crystal  space group  system  functional  remark  result
amorphous HfO2 with 6.7 OH per nm²  -  Mo atom (bonded to 4 N, and to 2 O of the surface) of intact adsorbed Mo(NMe2)4, coverage 0.84 per nm²  HSE06 ΔSCF on r²SCAN+rVV10 geometries  not checked against measurements; one small patch, and a learned potential made the glass; a lower magnetic state wasn't used; at best metastable, as a reacted form is lower; less sure for a transition metal in a compound  core-level Mo 3d5/2 binding-energy shift (relative to Mo bonded to 4 N in gaseous Mo(NMe2)4) 0.02 eV
CuAl2  I4/mcm, No. 140  free-standing 1.12 nm thick (101) film, 18 atomic layers thick, terminated on each side by Al 0.34 Å above the next Cu plane before relaxation, ordered top-side Cl adsorption at 4.3×10¹⁴ atoms/cm², [1-1-1] transport at 300 K  PBEsol on rescaled r²SCAN geometries  not checked against measurements  Sharvin conductance per unit width 6.43 G₀/nm; ballistic conductance per unit cross-sectional area 0.442 ×10¹⁵ S/m²; ballistic G/A as a fraction of the bulk value 0.450; conductivity relative to bulk at the same constant relaxation time 0.279
single Co adatom on β-Si3N4(10-10) with 4.5 NH2 and 4.5 NH per nm²  -  adsorption only, no surface reaction  PBEsol  the same calculation in r2SCAN+rVV10 missed its lab check; may include a change of the surface itself  −E_ads, relative to the free atom (positive for stable adsorption) 1.28 eV
(101) face of alpha-cristobalite SiO2 carrying 4.9 hydroxyls per square nanometre as single silanols  -  O atom (in C5H14OSbSeSi; bonded to C and Sb; accepting an H bond from O) of the adsorbed product of the step O-Sb(OEt)2* + Se(SiMe3)2 → O-Sb(OEt)(Se(SiMe3))* + SiMe3(OEt) (earlier: Sb(OEt)3 binds at O-H and loses OEt as EtOH), adsorbed at an areal density of 0.61/nm²  PBEsol ΔSCF on r²SCAN+rVV10 geometries  its lab check passed, but had no case like this; the product may have lower forms; less sure, as electrons probably drifted into a level that the hole pulls down  O 1s binding energy (referenced to the vacuum level of the adsorbate-free surface, calibrated to one measured line) 537.29 eV; XPS chemical shift of O 1s from the substrate component -0.65 eV